Formula	Space group	Case	Functional	Calculated minimum vertical band gap [eV]
TlGeSbCl6	P312, #149	-	DD-r²SCANH	4.192
Ga2GeS	I-42d, #122	at 4 GPa	HSE06	1.863
Pb2HgSeS2	C2/c, #15	-	r²SCAN	1.210
InGaAlN3	P6_3mc, #186	-	RS-DDH	2.266
3R-CuInO2	-	+1% uniaxial strain along [0001]	LDA+U	1.130
Be3Zn2SeTe4	R3m	-2.25% uniaxial strain along [11-20]	SG4	1.062
WS3	P2_1/c, #14	-	HSE06	1.457
LaAuSe2	Pnnm, #58	-1.5% biaxial strain in the (010) plane	MN15	3.614